With r²SCAN on r²SCAN+rVV10 geometries, we obtain for a surface Cu atom (bonded to 9 Cu, and to Zn of the adsorbate; level with the adsorbate-free surface's top heavy atom; one of 3 alike) beside reacted ZnCl2 (split into ClZn (on Cu) and Cl (on Cu)) on Cu(111) (clean surface) (1.14 nm⁻² coverage) (remark: other products may be lower) a net Bader charge of the copper atom in the ground state of -0.07 e and a Bader charge on core-ionised Cu, counting the hole's positive charge of 0.43 e.

With r2SCAN, we obtain for a substitutional Mg impurity at the Cu site in cuprite (cuprous oxide) (charge +1, atom: Cu with 2 O at 1.86 Å and 1 Cu at 2.32 Å, 5.1 Å from the defect) a net Bader charge on Cu in the ground state of 0.58 e and a Bader charge difference Δq of Cu (defective minus pristine crystal) of 0.03 e.